DFT results

Q: What does r²SCAN give for anatase titanium dioxide?
A: The calculated band gap is 2.53 eV.
Experimentally, it has a band gap of 3.2 eV (anatase, bulk value).